When CaAu2In (Fm-3m) is calculated with HISS+SOC, the calculated energy gap is 0.00 eV. When SnSi6C (Pm) (-0.75% biaxial strain in the (100) plane) is calculated with HISS, the calculated energy gap is 0.00 eV. We ran HSE03 on HfSnGe2O8 (Cm) and found that its calculated energy gap is 4.05 eV. We ran DD-r2SCANH on LiAlSe2O8 (C2/m) and found that its calculated energy gap is 7.36 eV. We ran DD-RSH-CAM on BaCu2S2 (P-3m1) and found that its calculated energy gap is 2.54 eV. Experimentally, BaCu2S2 (α, Pnma) has a band gap of 2.3 eV. When Ba2BiSbO6 (C2/m) is calculated with HSE06, the calculated energy gap is 2.86 eV. When Y4CNS2 (P2/m) is calculated with r2SCAN, the calculated energy gap is 0.00 eV. When ordered GaP0.75As0.25 (R-3m) is calculated with HSE12s, the calculated energy gap is 0.00 eV. Experiment gives GaP0.75As0.25 (alloy, F-43m) a band gap of 2.12 eV (300 K, indirect, single-crystal epitaxial film, optical measurement). When HfIn3N4 (Pm-3m) (+1.6% biaxial strain in the (110) plane, other dimensions held) is calculated with PBEsol, the calculated energy gap is 0.00 eV. We ran r2SCAN on ZnInSn (P4/nmm) and found that its calculated energy gap is 0.00 eV. We ran HSE06 on SrAl2Te4 (Cccm) and found that its calculated energy gap is 2.25 eV. When Ag4CuAu3Sb4 (I-42m) is calculated with HSE06, the calculated energy gap is 0.00 eV. We ran AM05+SOC on Y2Rh3Zn (R-3m) and found that its calculated energy gap is 0.00 eV. When SnGe3SeTe3 (R3m) is calculated with PBE0-1/3, the calculated energy gap is 1.11 eV. We ran r2SCAN on PbSn4Te5 (R-3m) and found that its calculated energy gap is 0.31 eV. When Na3WO3F3 (R3) (-1.2% uniaxial strain along [0001]) is calculated with DD-PBE0, the calculated energy gap is 8.56 eV.